Calculated properties

Within DFT-r2SCAN, orthorhombic NiTiSi ([010]–[001] shear strain: +2.4%) is found to have a density of states within about 0.4 eV of the Fermi level of 0.478 states/eV per atom, an energy relative to the unstrained cell of 2.918 meV/atom and a shear stress of 3.003 GPa.
ZnIr2Fe (No. 166) (↑↑ spin arrangement) was studied in DFT (LDA), where its density of states within about 0.4 eV of the Fermi level equals 0.835 states/eV per atom, its spin polarisation near the Fermi level equals 4.59 % and its largest spin moment on one atom equals 2.290 μB.
Pt2VS2Se4 (No. 164) (antiferromagnetic order between adjacent (0001) planes) was studied in DFT (LDA), where its density of states within about 0.4 eV of the Fermi level equals 0.432 states/eV per atom and its largest spin moment on one atom equals 1.404 μB.
Within DFT-PBEsol, Al3RuTa2 (No. 194) is found to have a density of states within about 0.4 eV of the Fermi level of 0.639 states/eV per atom.
Within SOGGA, In5Ag8Ni (No. 38) is found to have a density of states within about 0.4 eV of the Fermi level of 0.347 states/eV per atom.
Within vdW-DF-cx, Pt2ZrSi3 (No. 139) is found to have a density of states within about 0.4 eV of the Fermi level of 0.343 states/eV per atom.
GaMnZr2Hf3Sb2 (No. 38) (in the ferromagnetic phase) was studied in HSE03, where its density of states within about 0.4 eV of the Fermi level equals 0.425 states/eV per atom, its spin polarisation near the Fermi level equals -0.89 % and its largest spin moment on one atom equals 4.463 μB.
Within v2-sregTM, VMoP2 (P-6m2) is found to have a density of states within about 0.4 eV of the Fermi level of 0.539 states/eV per atom.